{"formula": "the reaction HfCp2Cl2* → HfCpCl2* + (Cp)* on Si-terminated HfSi(210) (axes b < c < a)", "xc": "rev-vdW-DF2", "remark": "DFT didn't follow the whole path", "TS Hf···C distance (bond cleavage) [angstrom]": 3.27, "ν_imag of the transition state (magnitude, slab frozen) [cm⁻¹]": 47, "q_ads(TS), net Bader charge [e]": -0.61, "change in forward activation energy on including zero-point energy [eV]": -0.09}